- Al2MgSSeTe2 (space group P1): r²SCAN (remark: doubtful) hole mass (harmonic mean over directions) 0.587 m_e